First-principles data

compound; case; method; remark; activation energy from the adsorbed state [eV]; E_TS relative to the separated reactants [eV]; reverse barrier height measured from the adsorbed product state [eV]
hydroxylated α-cristobalite SiO2(101) (single silanols, 4.9 OH/nm²); "reaction O-SiH2Me* + H2O → O-SiHMe(OH)* + H2 (co-reactant's ligand exchange; following O-H* + SiH3Me → O-SiH2Me* + H2; the grafted Si is bonded to one O of the surface), slab area 1.63 nm² per cell"; HSE06-D3(BJ)//r²SCAN+rVV10; r2SCAN+rVV10 missed its lab check on barriers; 1.35; 0.70; 2.07